Calculations on LaNi₂BO₆ [R32] with MACE-MPA-0 (machine-learned potential) (remark: doubtful: it relaxed to a cell whose proportions differ from the given one's by over 8%; without LO-TO splitting) yield a top zone-centre optical mode of 1058 cm^-1. With r²SCAN, we obtain for FeB₂ [Pnma] (+2% biaxial (010) strain at constant perpendicular cell length) a lowest zone-center optical phonon frequency (negative if imaginary) of 232.3 cm^-1.